First-principles data

Within the RPA on formation and cohesion (on r2SCAN's orbitals), alpha-cadmium diphosphide is found to have a cohesive energy by the RPA of 2.71 eV per atom and a formation energy by the RPA of -0.15 eV per atom.
Within DFT (r2SCAN), LaPdAu (Cmcm) is found to have a formation energy of -0.86 eV/atom.